DFT results

1. lithium hypomanganate (Li3MnO4) (space group Pmn2_1): r²SCAN+U theoretical density 2.81 g cm⁻³, energy relative to the most stable decomposition products 60 meV per atom
2. HfWRu (space group P4mm): DFT (r2SCAN) net magnetic moment μ 0.00 μB per atom
3. CrMn2Pd (space group Cmcm): DFT (r2SCAN) E_form -0.24 eV per atom
4. KTl8YTe6 (space group I4/m): hybrid DFT (HSE06) calculated bandgap energy 0.66 eV